Computed values

orthorhombic ordered NbAs$_{0.125}$P$_{0.875}$ [Cmm2, #35]; MACE-MPA-0 (machine-learned potential); frequency of the lowest Γ-point optical mode (negative values denote imaginary frequencies) 82.99 cm-1
tetragonal intermetallic Cd$_{3}$Pt$_{4}$Li [I4/mmm, #139]; PET-OMAD-S (machine-learned potential); frequency of the lowest Γ-point optical mode (negative values denote imaginary frequencies) 67.46 cm-1
monoclinic intermetallic MgCu$_{2}$Sn$_{2}$ [C2/m, #12]; AM05; frequency of the lowest Γ-point optical mode (negative values denote imaginary frequencies) 95.52 cm-1
rhombohedral ordered Cd$_{0.2}$Zn$_{0.8}$S$_{0.6}$Te$_{0.4}$ [R3m, #160], biaxially strained by +0.75% in the (11$\bar{2}$0) plane; Stillinger-Weber (force field); frequency of the lowest Γ-point optical mode (negative values denote imaginary frequencies) 40.04 cm-1